Simulation summary

compound  space group  case  theory  remark  result
Y interstitial in a-TaC  -  inserted into the largest voids, then relaxed, average over sites  RPBE on r2SCAN geometries  not checked against measurements; a learned potential made the glass; an estimate, as the glass settled further at some sites; the glass settled further at some sites  solution energy (against bulk Y) -0.95 eV
Ta2C (ditantalum carbide)  P-3m1  one O atom captured by the C monovacancy, oxygen absorbed from gaseous O2 at a site bordered by 6 Ta, counting the cost of creating the vacancy by moving one C to its elemental phase  r2SCAN+rVV10 on rescaled r2SCAN geometries  not checked against measurements  solution energy (without zero-point energy) -1.26 eV; solution energy (with zero-point energy from r2SCAN) -1.24 eV